With r²SCAN, we obtain for molybdenum(III) oxide (R-3c) an electronic density of states near the Fermi level (within about 0.4 eV) of 0.161 states/eV per atom.